Computed values

[ωB97M-V//ωB97X-D3(BJ)] gas-phase dissociative electron attachment e⁻ + TaPhF4 → TaPhF3 + F⁻ (remark: not checked against measurements): minimum energy thermochemically required for the reaction at 0 K = 2.78 eV
[r²SCAN-D4//ωB97X-D3(BJ)] gas-phase dissociative ionization e⁻ + tBuBr → CH3CBr(CH2)CH3⁺ (rearranged) + H + 2 e⁻, parent molecule: tert-butyl bromide: minimum energy thermochemically required for the reaction at 0 K = 10.93 eV
[r²SCAN-D4//ωB97X-D3(BJ)] gas-phase dissociative ionization e⁻ + Zn(allyl)Me → ZnMe + allyl⁺ + 2 e⁻ (remark: not checked against measurements): minimum energy thermochemically required for the reaction at 0 K = 10.50 eV
[CCSD(T)//ωB97X-D3(BJ)] gas-phase ion-pair formation e⁻ + InMe(OMe)2 → InMe(OMe)⁺ + OCH3⁻ + e⁻ (remark: not checked against measurements): minimum energy thermochemically required for the reaction at 0 K = 8.24 eV
[CCSD(T)//ωB97X-D3(BJ)] electron-impact fragmentation of CFI gas into the cation CF⁺ and the atomic anion I⁻ (remark: not checked against measurements): minimum energy thermochemically required for the reaction at 0 K = 8.03 eV
[PBE0-D3(BJ)//ωB97X-D3(BJ)] loss of F⁻ from SOF on gas-phase electron attachment to leave neutral SO (remark: not checked against measurements): minimum energy thermochemically required for the reaction at 0 K = 0.40 eV
[r²SCAN-D4//ωB97X-D3(BJ)] the gas-phase dissociative ionization e⁻ + NiPr → iPr⁺ + N + 2 e⁻, parent molecule: isopropylnitrene (remark: not checked against measurements): minimum energy thermochemically required for the reaction at 0 K = 10.43 eV
[ωB97M-V//ωB97X-D3(BJ)] gas-phase dissociative ionization e⁻ + ZnH(hmds) → Zn(hmds) + H⁺ + 2 e⁻, hmds: bis(trimethylsilyl)amido (remark: not checked against measurements): minimum energy thermochemically required for the reaction at 0 K = 16.97 eV
[B2GP-PLYP-D3(BJ)//ωB97X-D3(BJ)] gas-phase electron-impact dissociative ionization e + Si(OH)3 → Si(OH)2⁺ + OH + 2e (remark: not checked against measurements): minimum energy thermochemically required for the reaction at 0 K = 12.40 eV
[CCSD(T)//ωB97X-D3(BJ)] the gas-phase dissociative ionization e⁻ + SnMe(SiH3) → Sn(SiH3)⁺ + CH3 + 2 e⁻ (remark: not checked against measurements): minimum energy thermochemically required for the reaction at 0 K = 9.42 eV
[r²SCAN-D4//ωB97X-D3(BJ)] loss of O⁻ from NbO(NH2) on gas-phase electron attachment to leave neutral Nb(NH2) (remark: not checked against measurements): minimum energy thermochemically required for the reaction at 0 K = 5.83 eV
[ωB97M-V//ωB97X-D3(BJ)] gas-phase dissociative electron attachment e⁻ + AlH2(OMe) → AlH(OMe)⁻ + H (remark: not checked against measurements): minimum energy thermochemically required for the reaction at 0 K = 2.44 eV
[B2GP-PLYP-D3(BJ)//ωB97X-D3(BJ)] Fe(CO) + F⁺ + 2e⁻ channel in the electron ionization of gas-phase FeF(CO) (remark: not checked against measurements; spin-contaminated; a ground state's spin is unsure): minimum energy thermochemically required for the reaction at 0 K = 23.12 eV
[B2GP-PLYP-D3(BJ)//ωB97X-D3(BJ)] gas-phase ion-pair formation e⁻ + Ru(CO)3(thf) → Ru(CO)2(thf)⁻ + CO⁺ + e⁻, thf: tetrahydrofuran (remark: not checked against measurements): minimum energy thermochemically required for the reaction at 0 K = 14.91 eV
[ωB97M-V//ωB97X-D3(BJ)] gas-phase ion-pair formation e⁻ + MoO2Cl(OiPr) → MoO2Cl⁻ + OiPr⁺ (rearranged) + e⁻ (remark: not checked against measurements; a ground state's spin is unsure): minimum energy thermochemically required for the reaction at 0 K = 7.19 eV
[r²SCAN-D4//ωB97X-D3(BJ)] gas-phase dipolar dissociation e⁻ + Fe(C2H4)(CO)4 → Fe(CO)4⁻ + C2H4⁺ + e⁻ (remark: not checked against measurements; the double hybrid and the other functionals disagree): minimum energy thermochemically required for the reaction at 0 K = 8.96 eV
[ωB97M-V//ωB97X-D3(BJ)] the gas-phase dissociative ionization e⁻ + WHCl2 → WCl2 + H⁺ + 2 e⁻ (remark: not checked against measurements; a ground state's spin is unsure): minimum energy thermochemically required for the reaction at 0 K = 16.46 eV
[CCSD(T)//ωB97X-D3(BJ)] gas-phase dissociative electron attachment e⁻ + MoMeF4 → MoMeF3 + F⁻ (remark: not checked against measurements): minimum energy thermochemically required for the reaction at 0 K = 0.76 eV
[CCSD(T)//ωB97X-D3(BJ)] the gas-phase dissociative ionization e⁻ + SnMeCl2 → SnMeCl⁺ + Cl + 2 e⁻ (remark: not checked against measurements): minimum energy thermochemically required for the reaction at 0 K = 11.05 eV
[r²SCAN-D4//ωB97X-D3(BJ)] loss of H⁻ from GeHI3 on gas-phase electron attachment to leave neutral GeI3 (remark: not checked against measurements): minimum energy thermochemically required for the reaction at 0 K = 2.10 eV
[ωB97M-V//ωB97X-D3(BJ)] gas-phase DEA channel CH2FCF3 + e⁻ → CH2FCF2⁻ (as loosely bound fragments) + F, parent molecule: 1,1,1,2-tetrafluoroethane (remark: not checked against measurements): minimum energy thermochemically required for the reaction at 0 K = 3.19 eV
[r²SCAN-D4//ωB97X-D3(BJ)] the gas-phase dissociative electron attachment e⁻ + AlH(OMe) → AlH⁻ + OCH3 (remark: not checked against measurements): minimum energy thermochemically required for the reaction at 0 K = 3.14 eV
[B2GP-PLYP-D3(BJ)//ωB97X-D3(BJ)] gas-phase dissociative electron attachment e⁻ + SiMe(NMe2)3 → SiMe(NMe2)2 + NMe2⁻ (remark: not checked against measurements): minimum energy thermochemically required for the reaction at 0 K = 3.71 eV
[PBE0-D3(BJ)//ωB97X-D3(BJ)] gas-phase electron-impact dissociative ionization e + MoO2Cl2(OH2) → MoO2Cl2⁺ + H2O + 2e (remark: not checked against measurements): minimum energy thermochemically required for the reaction at 0 K = 11.77 eV
[B2GP-PLYP-D3(BJ)//ωB97X-D3(BJ)] gas-phase dissociative ionization e⁻ + AlMe(NH2) → AlMe⁺ + NH2 + 2 e⁻ (remark: not checked against measurements): minimum energy thermochemically required for the reaction at 0 K = 10.68 eV
[r²SCAN-D4//ωB97X-D3(BJ)] gas-phase dissociative electron attachment e⁻ + Ru(dmbd)(CO) → Ru(CO)⁻ + dmbd, dmbd: 2,3-dimethylbutadiene (remark: not checked against measurements): minimum energy thermochemically required for the reaction at 0 K = 1.55 eV
[CCSD(T)//ωB97X-D3(BJ)] gas-phase DEA reaction RuF3Cl + e⁻ → RuF3⁻ + Cl (remark: not checked against measurements; some of this molecule's thresholds have a large triples correction; a ground state's spin is unsure): minimum energy thermochemically required for the reaction at 0 K = -0.71 eV
[PBE0-D3(BJ)//ωB97X-D3(BJ)] gas-phase DEA channel TiCl3(OSiH3) + e⁻ → TiCl3 + SiH3O⁻ (remark: not checked against measurements): minimum energy thermochemically required for the reaction at 0 K = 1.51 eV
[CCSD(T)//ωB97X-D3(BJ)] gas-phase dissociative electron attachment e⁻ + RuMe2 → RuMe⁻ + CH3 (remark: not checked against measurements): minimum energy thermochemically required for the reaction at 0 K = 1.49 eV
[CCSD(T)//ωB97X-D3(BJ)] electron-impact fragmentation of As(O)H gas into the cation AsH⁺ and the atomic anion O⁻ (remark: not checked against measurements): minimum energy thermochemically required for the reaction at 0 K = 12.81 eV
[ωB97M-V//ωB97X-D3(BJ)] reaction Sc(NCO)3(g) + e⁻ → Sc(NCO)2⁺(g) + NCO⁻(g) + e⁻ (remark: not checked against measurements): minimum energy thermochemically required for the reaction at 0 K = 8.50 eV
[ωB97M-V//ωB97X-D3(BJ)] gas-phase dissociative electron attachment e⁻ + AlMe2(CH2SiMe3) → AlMe2⁻ + CH2SiMe3 (remark: not checked against measurements): minimum energy thermochemically required for the reaction at 0 K = 2.79 eV